First-principles data

Li2MnOS (I212121, no. 24) | DFT (r2SCAN) | mass density: 3.14 g/cc | energy relative to competing phases: 8 meV/atom | atomization energy per atom: 4.10 eV per atom
Fe2RhSi (P4/nmm) | DFT (r2SCAN) | net spin moment: 1.27 μB per atom
La2MgO4 (Cmce, no. 64) | DD-r2SCANH with spin-orbit coupling | DD-r²SCANH Eg(min. direct) − Eg(fundamental): 0.00 eV
BaNiTiSeS2 (Cmcm), no spin | DFT (r2SCAN) | volume per atom: 20.6 A^3/atom
CsTlF4 (I41/a, no. 88) | DFT (r2SCAN) | mass density: 5.67 g/cc | energy relative to competing phases: 109 meV/atom | atomization energy per atom: 3.35 eV per atom; vs experiment: CsTlF4 (Pca21): density 5.86 g/cm³ (X-ray)
Li2AsF5 (P42, no. 77) | DFT (PBE) | mass density: 1.89 g/cc | energy relative to competing phases: 76 meV/atom | atomization energy per atom: 3.97 eV per atom
Ba2VWO6 (Fm-3m, no. 225), transition: Néel | r2SCAN+U fit to orders, Monte Carlo | Néel temperature from energy mapping: 55 K
CsSnAs (P63mc) | r2SCAN with spin-orbit coupling | r2SCAN+SOC band gap: 0.46 eV
Na2(N3)F (R-3m, no. 166) | DFT (r2SCAN) | mass density: 2.25 g/cc | energy relative to competing phases: 17 meV/atom | atomization energy per atom: 3.95 eV per atom
potassium vanadium antimonide (P6/mmm, no. 191) | r2SCAN+rVV10 | volume per atom: 25.8 A^3/atom
BaLuTa2N5 (P4/mmm, no. 123) | DFT (r2SCAN) | mass density: 9.99 g/cc | atomization energy per atom: 6.59 eV per atom | total density of states (TDOS) at EF: 0.06 per eV per atom
NaNiFeO3 (P21/m, no. 11) | r2SCAN+U | E_form: -1.60 eV per atom
Cs3AgSn4 (Cmcm, no. 63), spin polarization neglected | DFT (r2SCAN) | volume per atom: 44.5 A^3/atom
YNiZn (P63/mmc, no. 194) | DFT (r2SCAN) | volume per atom: 18.3 A^3/atom
RbFeF3 (C2/c, no. 15) | r2SCAN+U | mass density: 3.93 g/cc | energy relative to competing phases: 95 meV/atom
CsFeCrTe3 (Cmcm, no. 63) | hybrid DFT (HSE06) | computed Eg: 0.00 eV